orthorhombic H4 Mg1 Nd1 Ni4 (No. 31); r2SCAN meta-GGA; formation enthalpy: -0.3 eV per atom
Ni5PdAl6 (Cmmm); r2SCAN meta-GGA; formation enthalpy: -0.7 eV per atom
orthorhombic P1 S1 Sc1 (No. 62); r2SCAN meta-GGA; formation enthalpy: -1.5 eV per atom
monoclinic As1 Fe1 Zr2 (No. 11); r2SCAN meta-GGA; formation enthalpy: -0.7 eV per atom
V2CTe2 (R-3m); r2SCAN+rVV10; formation enthalpy: -0.4 eV per atom
CrNi15Ge4 (P4/mmm); r2SCAN meta-GGA; formation enthalpy: -0.2 eV per atom
orthorhombic Bi1 F11 La2 (No. 72); r2SCAN meta-GGA; formation enthalpy: -3.3 eV per atom
trigonal Cl6 Cs2 Li1 Ni1 (No. 164); r2SCAN+U+rVV10; formation enthalpy: -1.7 eV per atom
C3H5N9O4 (P21/m); r2SCAN+rVV10; formation enthalpy: -0.1 eV per atom
tetragonal Ba1 Ca1 Sn3 (No. 131); r2SCAN meta-GGA; formation enthalpy: -0.6 eV per atom
tetragonal Ag2 Ba5 Bi1 (No. 140); r2SCAN meta-GGA; formation enthalpy: -0.5 eV per atom
monoclinic Cu2 Ga12 Zn5 (No. 12); r2SCAN meta-GGA; formation enthalpy: 0.1 eV per atom